Computed values

Crystal; Symmetry; Case; Theory; Remark; Result
CaSnO3; No. 62; phosphorus replacing oxygen (next to 2 Ca and 2 Sn), substitution level 1/24; DFT-r2SCAN; -; "total spin magnetic moment of the cell 1 μ_B; largest single-site spin moment (m_max) 0.493 μ_B"
Al; R-3m; (10-11) surface, 12.2 Å film; SCAN+rVV10; -; mean density of states in a window of roughly ±0.2 eV centred on EF 0.419 states/eV per atom
Ta3Mo; No. 74; (110) surface, t_film = 7.9 Å; DFT-PBEsol; -; mean density of states in a window of roughly ±0.2 eV centred on EF 1.099 states/eV per atom
Cd4Hg3ZnS8; No. 6; indium replacing mercury (site 3 of 3), doped with 8.33% indium; DFT-r2SCAN; -; "a-axis lattice constant 10.11 Å; b 4.123 Å; unit cell dimension c 10.14 Å; average bond length at the dopant site (4 nearest neighbors) 2.494 Å; lattice volume change on a per-atom basis 0.497 %"
MgCd2Hg2Te5; Imm2; -; DFT-r2SCAN; -; enthalpy of formation -0.51 eV per atom
Zn2SiO4; I-42d; Sn substituting for Zn, 1 in 8; DFT-PBEsol; -; substitution energy 1.72 eV
K2PbSn2Se4; No. 12; (010) surface, t_film = 4.2 Å; DFT-r2SCAN; -; specific surface energy 0.23 J/m2
In3Ga2AlAs6; No. 3; magnesium replacing indium (site 2 of 2), substitution level 1/6; DFT-HSE06; -; "computed max. energy gap near EF 0.989 eV; computed ε(lowest unoccupied) − ε(highest occupied) 0.000 eV"
SnTeS4; -; tantalum replacing tin in a sheet, substitution level 1/12; DFT-PBEsol; -; EA 5.34 eV
LaY5Ir2O14; No. 12; -; DFT-r2SCAN; -; "mean separation ⟨d⟩ between lanthanum and its 4 closest neighbors 2.427 Å; mean separation ⟨d⟩ between yttrium and its 4 closest neighbors 2.269 Å"
Zr3CoGe2; No. 62; (001) surface, t_film = 10.4 Å; PET-OMat-S (machine-learned potential); -; specific surface energy 1.51 J/m2
AgBi2O3F; No. 11; neutral oxygen vacancy (next to 3 Bi), 28-atom cell, μi = μi(pure element); WC; doubtful: it includes the strain energy of another functional's geometry; formation energy E_f 3.10 eV
Ir4CuNi3; No. 42; -; TM; doubtful: it includes the strain energy of another functional's geometry; energy of mixing ΔE_mix (reference states: IrNi and IrCu, both in space group Pmmn) 6.397 meV per atom
Y2ScIrGa3Ge2; No. 38; -; PET-MAD-S 1.6 (machine-learned potential); -; "VRH shear modulus G 60.12 GPa; Young's modulus (Voigt–Reuss–Hill average) 147.7 GPa; ν_VRH 0.228; aggregate compressional wave velocity VP 4.759 km/s; shear sound speed (polycrystalline) 2.825 km/s; Debye temperature (elastic) 350.0 K"
Au2In2SnBi; No. 160; neutral antisite tin on the bismuth sublattice, 24-atom cell, μi = μi(pure element); rSCAN; doubtful: it includes the strain energy of another functional's geometry; formation energy E_f -0.19 eV
C15 TaCo2; -; -; OFR2; -; "mean density of states in a window of roughly ±0.4 eV centred on EF 1.354 states/eV per atom; spin polarisation near the Fermi level -14.43 %; largest single-site spin moment (m_max) 0.357 μ_B"
In3GaSe4; No. 221; -; DFT-PBEsol; -; V/N 23.5 Å³/atom
PtPdCuSn; No. 119; nickel replacing platinum, substitution level 1/8; MACE-MPA-0 (machine-learned potential); -; substitution energy 0.57 eV
Sc4Rh2AuCu; No. 166; (10-10) surface, t_film = 6.6 Å; SOGGA; -; mean density of states in a window of roughly ±0.2 eV centred on EF 0.753 states/eV per atom
LaIrCoO6; No. 149; neutral interstitial hydrogen, calculated in a cell of 27 atoms; r²SCAN+rVV10; doubtful: the average over energy may be far from the value at the Fermi level itself, and can even change the other way; mean density of states in a window of roughly ±0.4 eV centred on EF 0.301 states/eV per atom
WTiC2; No. 157; tantalum replacing titanium (3-fold site), substitution level 1/9; DFT-HSE06; -; mean density of states in a window of roughly ±0.4 eV centred on EF 0.292 states/eV per atom
Li2BaSiTe4; I-42m; (100) surface, 15.0 Å film; DFT-PBEsol; -; EA 4.41 eV
PtAl3; Pnma; (100) surface, 6.8 Å film; HSE12s; doubtful: it includes the strain energy of another functional's geometry; specific surface energy 1.38 J/m2
PuTe2; P4/nmm; (001) surface, 8.7 Å film; DFT-r2SCAN; doubtful: it includes the strain energy of another functional's geometry; specific surface energy 0.32 J/m2